the aqueous cleavage of the Si-C bond of Si(OH)3-CH3 (a cluster model of a low-k organosilicate) by F⁻, no further explicit waters, etchant at 1 mol/L, associative path by LC-ωPBE-D3(BJ)/SMD//B3LYP-D4 (remark: this method missed its lab check; with so few waters the separated reactants lie too high, so the etchant seems too reactive) => ΔGRC relative to isolated reactants (T = 25 °C) -31.1 kJ/mol, ΔG of TS1 for Si-F bond formation at 25 °C with respect to the separate reactants 1.5 kJ/mol, ΔG(separated reactants → intermediate adduct) at 25 °C -15.9 kJ/mol, G(TS2) − ΣG(isolated reactants) for Si–C bond breaking with H transfer at 25 °C 97.9 kJ/mol, G_rel of the product complex (25 °C, reference: infinitely separated reactants) -104.6 kJ/mol
cleavage of the Ta–O bond by HF in water for the TaO(OH)2-OTaO(OH)2 cluster model of Ta2O5, 4 additional explicit waters, etchant concentration 1 mol/L, via initial coordination of the entering group to the metal by r2SCAN-D4/SMD//B3LYP-D4 (remark: this method missed its lab check; includes the metal's uptake of water; the metal may hold too few waters; forms with a further bridge, which can be much lower, were left out) => ΔGRC relative to isolated reactants (T = 25 °C) -95.5 kJ/mol, ΔG‡(TS1) vs. separated reactants (Ta–F formation + H transfer, 25 °C) -69.9 kJ/mol, ΔG of the first intermediate (bond unbroken, new non-aqua ligand on the metal) vs. separated reactants at 25 °C -133.9 kJ/mol, G(TS2, 2 H transfers) − G(separated reactants) at 25 °C -76.5 kJ/mol, ΔG of the second intermediate vs. separated reactants (bond intact, new ligand other than H2O on the metal, 25 °C) -110.0 kJ/mol, G_rel of the product complex (25 °C, reference: infinitely separated reactants) -103.3 kJ/mol
Sc–O bond-breaking reaction between HF2⁻ and Sc(OH)2(H2O)-OSi(OH)3 (scandium silicate in the cluster approximation) under aqueous conditions, 3 additional explicit waters, etchant concentration 1 mol/L, via initial coordination of the entering group to the metal by ωB97M-V/SMD//B3LYP-D4 (remark: this method missed its lab check; includes the metal's uptake of water; the metal may hold too few waters; forms with a further bridge, which can be much lower, were left out) => ΔGRC relative to isolated reactants (T = 25 °C) -69.1 kJ/mol, ΔG of TS1 for Sc-F bond formation at 25 °C with respect to the separate reactants -48.4 kJ/mol, ΔG of the first intermediate (bond unbroken, new non-aqua ligand on the metal) vs. separated reactants at 25 °C -95.6 kJ/mol, Gibbs energy of the Sc–F bond-forming transition state (TS2) at 25 °C measured from the reactants at infinite separation -61.9 kJ/mol, ΔG of the second intermediate vs. separated reactants (bond intact, new ligand other than H2O on the metal, 25 °C) -116.0 kJ/mol, free energy at 25 °C of the third activated complex (2 hydrogen transfers) with the separated reactants taken as zero -87.4 kJ/mol
Si–O bond cleavage by aqueous F⁻ in the low-k organosilicate cluster model Si(CH3)(OH)2-OSiH3, extra explicit waters: 2, etchant: 1 M, mechanism: associative by r2SCAN-D4/SMD//B3LYP-D4 (remark: this method missed its lab check) => ΔGRC relative to isolated reactants (T = 25 °C) -3.7 kJ/mol, ΔG of TS1 for Si-F bond formation at 25 °C with respect to the separate reactants 38.0 kJ/mol, ΔG(separated reactants → intermediate adduct) at 25 °C 23.7 kJ/mol, G_rel(TS2) at 25 °C (Si–O bond rupture, isolated reactants = 0) 41.7 kJ/mol, G_rel of the product complex (25 °C, reference: infinitely separated reactants) 4.5 kJ/mol
aqueous cleavage of the Si-N bond of Si(OSi(OH)3)(OH)2-NHSiH3 (a cluster model of nitride with silica on it) by two HF, explicit solvation by 3 extra waters, 1 molar etchant in preassociated form, associative channel by r2SCAN-D4/SMD//B3LYP-D4 (remark: this method missed its lab check) => ΔGRC relative to isolated reactants (T = 25 °C) 7.8 kJ/mol, ΔG‡(TS1) vs. separated reactants (Si–F formation + H transfer, 25 °C) 26.1 kJ/mol, ΔG(separated reactants → intermediate adduct) at 25 °C -19.7 kJ/mol, G_rel(TS2) at 25 °C (Si–N bond rupture, isolated reactants = 0) -15.7 kJ/mol, G_rel of the product complex (25 °C, reference: infinitely separated reactants) -62.4 kJ/mol
H2O, assisted by H3PO4, cleaving the Si-Si bond of Si(OH)2-Si in water on an edge of a ten-atom silicon cluster capped with H modelling a (100) surface, extra explicit waters: 3, etchant: 1 M, mechanism: associative by ωB97M-V/SMD//B3LYP-D4 (remark: this method missed its lab check) => ΔGRC relative to isolated reactants (T = 25 °C) 19.2 kJ/mol, ΔG of TS1 for Si-O bond formation at 25 °C with respect to the separate reactants 68.5 kJ/mol, relative free energy ΔG of the adduct IM1 at 25 °C (separated reactants taken as zero) 65.6 kJ/mol, ΔG(TS2) vs. separated reactants (Si-Si breaks, H transfer, 25 °C) 86.2 kJ/mol, ΔG(separated reactants → Int2) at 25 °C, with the bond cleaved and a new substituent on the central atom 73.3 kJ/mol, Gibbs free energy of TS3 (H transfer) relative to the separated reactants at 25 °C 76.3 kJ/mol
the aqueous cleavage of the Sc-O bond of Sc(OH)2(H2O)-OSi(OH)3 (a cluster model of a silicate of Sc) by HF with H3O⁺, 3 further explicit waters, etchant at 1 mol/L, its parts already together, a path on which the metal first binds the new group by r2SCAN-D4/SMD//B3LYP-D4 (remark: this method missed its lab check; includes the metal's uptake of water; the metal may hold too few waters; forms with a further bridge, which can be much lower, were left out) => ΔGRC relative to isolated reactants (T = 25 °C) -118.3 kJ/mol, ΔG of TS1 for Sc-F bond formation at 25 °C with respect to the separate reactants -91.1 kJ/mol, ΔG of the first intermediate (bond unbroken, new non-aqua ligand on the metal) vs. separated reactants at 25 °C -143.7 kJ/mol, G(TS2, 2 H transfers) − G(separated reactants) at 25 °C -111.3 kJ/mol, ΔG of the second intermediate vs. separated reactants (bond intact, new ligand other than H2O on the metal, 25 °C) -119.0 kJ/mol, ΔG(separated reactants → Sc-O cleavage TS3) at 25 °C -94.6 kJ/mol
aqueous cleavage of the Ge-Si bond of Ge(OH)-Si at a corner of a ten-atom cage cut from silicon and capped with H, as on a (111) face, with Si elsewhere (a cluster model of SiGe) by HF2⁻, 1 M etchant, +3 explicit H2O, direct reaction, no adduct formed by PBE0-D3(BJ)/SMD//B3LYP-D4 (remark: this method missed its lab check) => ΔGRC relative to isolated reactants (T = 25 °C) 19.9 kJ/mol, free energy of activation for Ge–F bond formation with Ge–Si bond cleavage and 2 hydrogen transfers at 25 °C, measured from the isolated reactants 150.2 kJ/mol, G_rel of the product complex (25 °C, reference: infinitely separated reactants) 39.6 kJ/mol
aqueous cleavage of the Si-O bond of Si(OH)3-OC(O)CH3 (a cluster model of deposited SiO2) by F⁻, extra explicit waters: 3, etchant: 1 M, mechanism: associative by ωB97M-V/SMD//B3LYP-D4 (remark: this method missed its lab check) => ΔGRC relative to isolated reactants (T = 25 °C) 7.6 kJ/mol, ΔG of TS1 for Si-F bond formation at 25 °C with respect to the separate reactants 26.3 kJ/mol, ΔG(separated reactants → intermediate adduct) at 25 °C -8.2 kJ/mol, G_rel(TS2) at 25 °C (Si–O bond rupture, isolated reactants = 0) -3.4 kJ/mol, G_rel of the product complex (25 °C, reference: infinitely separated reactants) -20.9 kJ/mol
Si-Si bond rupture of SiHF-Si under attack by HF (with H3O⁺) in aqueous solution, on an edge of a ten-atom cage of silicon with H caps, as on a (100) face (cluster model), explicit solvation by 3 extra waters, 1 molar etchant in preassociated form, associative channel by ωB97M-V/SMD//B3LYP-D4 (remark: this method missed its lab check) => ΔGRC relative to isolated reactants (T = 25 °C) 28.8 kJ/mol, ΔG(separated reactants → intermediate adduct) at 25 °C 44.3 kJ/mol, ΔG(25 °C) for separated reactants → TS2 (2 H transfers accompanying Si–Si cleavage) 99.8 kJ/mol, G_rel of the product complex (25 °C, reference: infinitely separated reactants) -69.6 kJ/mol
cleavage of the Si–O bond by H3PO4 in water for the Si(OH)2F-OSi(OH)3 cluster model of SiO2, extra explicit waters: 3, etchant: 1 M, mechanism: associative by PBE0-D3(BJ)/SMD//B3LYP-D4 (remark: this method missed its lab check) => ΔGRC relative to isolated reactants (T = 25 °C) -6.6 kJ/mol, relative free energy ΔG of the adduct IM1 at 25 °C (separated reactants taken as zero) 16.4 kJ/mol
the aqueous cleavage of the In-N bond of InF2(H2O)-NHIn(OH)2(H2O) (a cluster model of InN) by F⁻, 3 further explicit waters, etchant at 1 mol/L, a path on which the metal first binds the new group by r2SCAN-D4/SMD//B3LYP-D4 (remark: this method missed its lab check; includes the metal's uptake of water; the metal may hold too few waters; forms with a further bridge, which can be much lower, were left out) => ΔGRC relative to isolated reactants (T = 25 °C) -56.7 kJ/mol, ΔG of TS1 for In-F bond formation at 25 °C with respect to the separate reactants -26.0 kJ/mol, Gibbs free energy change from the separated reactants to the bond-intact intermediate bearing a new non-water ligand on the metal center at 25 °C -64.9 kJ/mol, G_rel(TS2) at 25 °C (In–N bond rupture, isolated reactants = 0) 9.4 kJ/mol, G_rel of the product complex (25 °C, reference: infinitely separated reactants) -71.9 kJ/mol